rev-vdW-DF2 predicts that the reaction N(CH3)2* → CH3NCH2* + H* on Al/Ni-terminated NiAl(110) has a length of the breaking C-H bond in the transition state of 1.56 Å, an absolute value of the transition-state imaginary frequency, frozen slab of 978 cm-1, a transition-state net Bader charge of the adsorbate of -1.09 e and a ZPE difference between transition state and initial state of -0.15 eV.